Simulation summary

## PbGe3O8 (P2/m)
r2SCAN+rVV10 results
E_form: -1.6 eV/atom

## orthorhombic ScAl₃Si₂O₁₀ (Pnn2)
SevenNet-l3i5 (machine-learned potential) results
E_form: -3.0 eV/atom

## TiSi2C3 (Imm2)
hybrid DFT (HSE06) results
E_form: -0.2 eV/atom

## SrCa2Bi2 (P-3m1)
r2SCAN+SOC results
E_form: -1.1 eV/atom

## orthorhombic C₅Si₃ (Amm2)
DFT (PBEsol) results
E_form: 0.8 eV/atom

## trigonal Hf₃Se₄Te₂ (P3̄m1)
r2SCAN+rVV10 results
E_form: -1.3 eV/atom

## trigonal TiV₃In₂C₂ (P3m1)
hybrid DFT (HSE06) results
remark: doubtful: it includes the strain energy of another functional's geometry
E_form: -0.5 eV/atom

## tetragonal Ba₃Hf₂O₇ (I4/mmm)
DFT (r2SCAN) results
E_form: -3.5 eV/atom

## Ca3MgAsSe2Cl (Immm)
DFT (PBEsol) results
E_form: -1.7 eV/atom

## monoclinic InAlGa₂AsSb₃ (Pm)
hybrid DFT (HSE06) results
E_form: -0.3 eV/atom

## Bi3AsSe3Te3 (R3m)
r2SCAN+rVV10 results
E_form: -0.3 eV/atom

## orthorhombic Ta₃Mn₃Ir₃AlTl₂ (Imm2)
TM results
remark: doubtful: it includes the strain energy of another functional's geometry
E_form: -0.1 eV/atom

## monoclinic Na₂In₃Br₄Cl (C2/m)
DFT (PBEsol) results
E_form: -1.1 eV/atom

## BaAu2Ga2 (I4/mmm)
DFT (PBEsol) results
E_form: -0.6 eV/atom

## AuGeTe4 (C2/m)
MACE-MPA-0 (machine-learned potential) results
E_form: -0.1 eV/atom

## hexagonal Ca₂Ag₈ZnHg (P6̄m2)
DFT (PBEsol) results
E_form: -0.2 eV/atom

## trigonal Ge₂In₂S₅ (P3̄m1)
hybrid DFT (HSE06) results
remark: doubtful: it includes the strain energy of another functional's geometry
E_form: -0.4 eV/atom

## tetragonal Mg₃Zr (P4/mmm)
DFT (PBEsol) results
E_form: 0.0 eV/atom

## InAlB2Sb3P (Pmm2)
BLYP results
remark: doubtful: it includes the strain energy of another functional's geometry
E_form: 0.2 eV/atom

## rhombohedral Ga₇P₂As₅ (R3m)
DFT-LDA results
remark: doubtful: it includes the strain energy of another functional's geometry
E_form: -0.3 eV/atom

## cubic CaZn₃Se₄ (P4̄3m)
DFT (PBEsol) results
E_form: -0.9 eV/atom

## tetragonal Zn₂SnPbSb₄ (I4̄)
DFT (PBEsol) results
E_form: 0.0 eV/atom

## HfZrTi2N4 (I4/mmm)
DFT-LDA results
remark: doubtful: it includes the strain energy of another functional's geometry
E_form: -2.1 eV/atom

## tetragonal ScRh₂Ni (P4/mmm)
DFT-LDA results
E_form: -0.6 eV/atom

## monoclinic Zn₇Se₄S₂Te (Cm)
r2SCAN+D3(BJ)-ATM results
E_form: -0.8 eV/atom

## stannite Cu2ZnGeSe4 (I-42m)
PET-OMAD-S (machine-learned potential) results
E_form: -0.3 eV/atom

## orthorhombic Ta₃MoGeP₃ (Amm2)
PET-OMAD-S (machine-learned potential) results
E_form: -0.8 eV/atom

## tetragonal CaRh₂Ge₂ (I4/mmm)
MACE-MPA-0 (machine-learned potential) results
E_form: -0.8 eV/atom

## tetragonal IrNiGe (P4/nmm)
DFT (r2SCAN) results
E_form: -0.1 eV/atom

## cubic Sr₃CaAu (Pm3̄m)
hybrid DFT (HSE06) results
remark: doubtful: it includes the strain energy of another functional's geometry
E_form: -0.3 eV/atom

## monoclinic MgGaAlSe₂Te₂ (C2)
DFT (PBEsol) results
E_form: -0.7 eV/atom

## orthorhombic MgAg₂SiSe₄ (Pmn2₁)
AM05 results
E_form: -0.5 eV/atom